Simulation summary

We ran HSE06+D3(BJ) on InGa3Te2S2 [P3m1] (at 1.5 GPa) and found that its volume is 24.6 Å³ per atom.
When AlGaN3Sc [P3m1] is calculated with vdW-DF-C09, the volume is 9.8 Å³ per atom.
We ran GGA-PBEsol on Cd2SnPbPSb3 [P1] and found that its volume is 32.4 Å³ per atom.
We ran PET-MAD-S 1.6 (machine-learned potential) on AsAuLi2 [Cmcm] and found that its volume is 17.5 Å³ per atom.
We ran HSE on full-Heusler AlFe2Nb [Fm-3m] (+2% biaxial strain in the (110) plane) and found that its volume is 12.9 Å³ per atom.
When ordered Zr0.25Ti0.75Si [Cm] (+1% uniaxial strain along [100]) is calculated with r²SCAN, the volume is 15.6 Å³ per atom.
When Pt2S3Se3Zr [P3m1] is calculated with rVV10, the volume is 22.0 Å³ per atom.
When Ru2TaV3 [P4/mmm] is calculated with PET-OMAD-S (machine-learned potential), the volume is 13.8 Å³ per atom.